DFT results

We ran HSE06 on C substituting for Si near the SiO2/4H-SiC interfaces on the (0001) and (000-1) faces, model 3 (3.2 Å into the 4H-SiC from interface 1, the Si face, (0001), of 4H-SiC against SiO2, at a site bonded to 4 C) (remark: one site in one model; this method missed its lab check) and found that its isotropic C-13 hyperfine coupling of the atom with the most spin (charge state -1) is 191.5 MHz.